1. HfS3SeSn, freestanding sheet, uniaxial strain of -2% parallel to the shortest primitive vector: GGA-PBEsol in-plane transverse strain 0.478 %
2. HgSeSnTe, freestanding sheet, uniaxial strain ε_yy = +0.75%, y in-plane and ⊥ shortest lattice vector: GGA-PBE in-plane transverse strain -0.238 %
3. HfS4V, freestanding sheet, uniaxial strain ε_yy = -0.8%, y in-plane and ⊥ shortest lattice vector: GGA-PBE in-plane transverse strain 0.146 %
4. ReS4W, freestanding sheet, uniaxial strain ε_yy = +1%, y in-plane and ⊥ shortest lattice vector: DFT-LDA in-plane transverse strain -0.198 %
5. HfS4Zr, freestanding sheet, uniaxial strain of +2.4% parallel to the shortest primitive vector: GGA-PBE in-plane transverse strain -0.462 %
6. GeS2Se2Sn, freestanding sheet, uniaxial strain of +2.4% parallel to the shortest primitive vector: r²SCAN in-plane transverse strain -0.654 %
7. Pt2S2Se4Ti, freestanding sheet, uniaxial strain of -1% parallel to the shortest primitive vector: r²SCAN in-plane transverse strain 0.249 %
8. Sb4Se3Te3, freestanding sheet, uniaxial strain of +0.75% parallel to the shortest primitive vector: GGA-PBE in-plane transverse strain -0.188 %